[ωB97M-V//r2SCAN+rVV10] a-SiO2, surface OH number density = 4.1 per nm², etch step (*O)3Si(OH) + HF(g) + H2O(g) → (*O)2SiF(OH) + *OH + H2O(g) (HF breaking the Si-O back bond, with H2O as the proton's relay), at a site where one Si atom starts bonded to O at 1.59, O at 1.61, O at 1.64, O at 1.65 Å, 1.45 nm² cell (remark: not checked against measurements; a better way to the gas may need less; one patch of a glass that a learned potential made; one site of one small amorphous model; the surface is metastable, as it has a lower form): energy change on desorption of the gaseous product = 0.74 eV